Calculated properties

| compound | system | functional | remark | 0 K thermochemical threshold energy [eV] |
|---|---|---|---|---|
| the gas-phase dissociative electron attachment e⁻ + SnCl3(OPh) → SnCl3⁻ + OPh | - | B2GP-PLYP-D3(BJ)//ωB97X-D3(BJ) | not checked against measurements; spin-contaminated | -1.57 |
| the gas-phase dissociative electron attachment e⁻ + NEtMe2 → CH3N(CH2)CH2CH3⁻ + H | parent molecule: ethyldimethylamine | ωB97M-V//ωB97X-D3(BJ) | not checked against measurements | 4.20 |